crystal, space group, method, calculated band gap [eV]
Pt₂VS₃Se₃, Cm, PBEsol+DMFT, 0.00